First-principles data

triclinic C10H12F6FeN4O6S2 (P-1) by r2SCAN+rVV10 → separation of the two highest valence bands in the VBM spin channel 2.83 eV, separation of the valence-band edges of the two spin channels 1.52 eV
Er4Sb3 (I-43d) by r2SCAN+rVV10 → absorptive part of the interband relative permittivity at 0.5 eV 91, absorptive part of the interband relative permittivity at 0.75 eV 16, absorptive part of the interband relative permittivity at 1 eV 11, absorptive part of the interband relative permittivity at 1.25 eV 18, absorptive part of the interband relative permittivity at 1.5 eV 15, absorptive part of the interband relative permittivity at 2 eV 12